DFT results

DFT-PBEsol gives tetragonal AlGaP2 [P-4m2] a bulk modulus of 86 GPa.
DFT (r2SCAN) gives CsCl-type CaPd a bulk modulus of 61 GPa.
DFT-PBEsol predicts that rock-salt PbSe [Fm-3m] has a bulk modulus of 54 GPa. As measured, it has a bulk modulus of 54.1 GPa (298 K).
PET-OMAD-S (machine-learned potential) gives B1 barium monosulfide (pressurized to 1.5 GPa) a bulk modulus of 49 GPa. Experimentally, BaS (Fm-3m) at ambient pressure has a bulk modulus of 55.1 GPa (diamond-anvil powder XRD).
DFT-PBEsol gives trigonal Cu2IrRh [P3m1] a bulk modulus of 239 GPa.
DFT-PBEsol predicts that tetragonal AlPt2Ti [P4mm] has a bulk modulus of 180 GPa.
PET-OMAD-S (machine-learned potential) gives kotulskite (PdTe) [P63/mmc] a bulk modulus of 109 GPa.
DFT-PBEsol gives trigonal AlGaN2 [P3m1] ((0001)-plane biaxial strain: -1.2%) a bulk modulus of 211 GPa.
PET-OMAD-S (machine-learned potential) predicts that trigonal lanthanum oxyselenide [P-3m1] has a bulk modulus of 73 GPa.
DFT-PBEsol predicts that tetragonal CHfN2Nb2 [I4/mmm] has a bulk modulus of 308 GPa.
DFT-PBEsol gives cubic GaRe3 [Pm-3n] a bulk modulus of 310 GPa.
DFT-PBEsol predicts that rock salt barium monotelluride [Fm-3m] has a bulk modulus of 32 GPa. In the lab, BaTe (Fm-3m) shows a bulk modulus of 29.4 GPa (high-pressure x-ray diffraction).
PET-OMAD-S (machine-learned potential) predicts that sulvanite-type copper tantalum telluride has a bulk modulus of 33 GPa.
DFT-PBEsol predicts that cubic boron nitride ((111)-plane biaxial strain: -2%) has a bulk modulus of 440 GPa. As measured, unstrained BN (zinc blende, F-43m) has a bulk modulus of 400 GPa (300 K, adiabatic, derived from elastic constants).
PET-OMAD-S (machine-learned potential) gives cooperite (platinous sulfide) (pressurized to 5 GPa) a bulk modulus of 152 GPa.
DFT-PBEsol gives NiAs-type CuSn a bulk modulus of 92 GPa.